| Compound | Symmetry | System | Theory | Result |
|---|---|---|---|---|
| Al2InB2As5 | No. 8 | lead-on-aluminum substitution (Pb_Al) (site 2 of 2), 1 in 6 | hybrid DFT (HSE06) | energy of substitution 2.88 eV |
| GaBP2(11-20) | No. 156 | 5.2 Å film | MS0 | calculated energy band gap 0.37 eV |